{"formula": "Au2 Pd2 Sn1", "sg": "I4/mmm", "xc": "BEEF-vdW", "ΔEf [eV per atom]": -0.3}
{"formula": "Al2 B3 P4 Sb1", "sg": "R3m", "xc": "DFT (LDA)", "ΔEf [eV per atom]": -0.1}